Computed values

BaLaAuTe₃ in P2₁/m, neutral Vac_Ba defect, 24-atom host supercell, chemical potentials taken from the elemental phases by r²SCAN (remark: doubtful: it includes the strain energy of another functional's geometry) => ΔEf 5.2 eV
BeZnTe2 in Cm, (010) surface, 6.2 Å film by r²SCAN => ionization potential 5.6 eV
Ca₄Mg (110) surface in I4/m, 6.8-Å-thick slab by rev-vdW-DF2 => work function Φ 3.1 eV
V₂Mo₅ (001) surface in C2/m, 6.8-Å-thick slab by HSE (remark: doubtful: it includes the strain energy of another functional's geometry) => surface energy σ 3.6 J/m^2
CoPt₈ (100) surface in I4/mmm, 8.2-Å-thick slab by vdW-DF2 => magnetic moment per atom 0.4 μB per atom
Na2AgAuTe2 in P-6m2, (11-20) surface, 9.3 Å film by HSE => electron affinity (EA) 3.0 eV
Ba2Sc2O5 in P4/mmm, Sr substituting for Sc, 1 in 8 by GGA-PBEsol => total spin moment per cell 0.993 Bohr magnetons, maximum atom-resolved spin moment 0.156 Bohr magnetons
Ir₂MnTe₆, (010)-oriented film, about 8 Å thick, orientation given in the ordered crystal's axes, with rhodium in place of the outermost iridium by HSE => DOS within ~0.2 eV of EF 0.357 states/eV per atom, near-EF spin polarization -2.07 %, maximum atom-resolved spin moment 4.052 Bohr magnetons
β-Hg in I4/mmm by GGA-PBEsol => lattice parameter along the a axis 3.734 Å, c lattice constant 3.426 Å; vs measured: a = 3.995, c = 2.825 Å (β (body-centered tetragonal), phase formed below 79 K)
V2Mo in I4/mmm, (110) surface, 12.8 Å film by r²SCAN => work function Φ 4.8 eV
Zn₂Sn₂As₃Sb in P1 by r²SCAN => volume per atom 27 Å³/atom
ScCoZn in P31m, neutral Hᵢ defect, 27-atom simulation cell by r²SCAN => DOS within ~0.4 eV of EF 0.719 states/eV per atom